First-principles data

According to r2SCAN on HSE06 geometries, the point defect Os(Zn) in wurtzite zinc monoxide (charge +1, spin 3/2, about Cs symmetry, nucleus: Zn with 4 O at 1.92 to 2.07 Å, 2.96 Å from the atom with the most spin, mean of 2 alike) (remark: the ground state is unsure; the isotropic part lacks core polarization) has an a_iso(⁶⁷Zn) of 5.05 MHz and a ⁶⁷Zn anisotropic hyperfine constant b (A∥ = a + 2b) of 0.16 MHz.